First-principles data

At the r2SCAN-L level, Nb3Au2 (I4/mmm) shows a density of electronic states g(E) within roughly 0.4 eV on either side of the Fermi level of 0.665 states/eV per atom. At the HSE06 level, a (11-20) slab of BaPdNiGa (R3m, #160) (4.3-Å-thick slab) shows an E$_{vac}$ − E$_{F}$ of 3.39 eV.